single-silanol-terminated (101) surface of α-cristobalite SiO<sub>2</sub> with a hydroxyl density of 4.9 nm⁻², etch step (*O)3Si(CF3) + HF(g) → (*O)3SiF + CHF3(g) (HF replacing CF3), 1.63 nm² cell
functional: r2SCAN+rVV10
highest occupied orbital energy of the initial slab on the absolute vacuum scale: -8.40 eV
lowest unoccupied level of the slab relative to the vacuum level before reaction: -1.65 eV
Δμ<sub>z</sub> per cell (TS − initial surface, z pointing out of the surface): 0.20 e Å

H-terminated Si(111) (one H per surface Si atom), etch step (*Si)3SiH + CF3(g) → (*Si)3Si• + CHF3(g) (CF3• taking H), 1.15 nm² cell
functional: r2SCAN+rVV10
remark: its k-points omit Γ, so the gap may be too wide
highest occupied orbital energy of the initial slab on the absolute vacuum scale: -5.05 eV
lowest unoccupied level of the slab relative to the vacuum level before reaction: -3.62 eV
E<sub>HOMO</sub> − E<sub>vac</sub> of the slab (after the step, any gaseous product desorbed): -5.06 eV
slab LUMO energy vs. vacuum after reaction, with any gas-phase product removed: -3.95 eV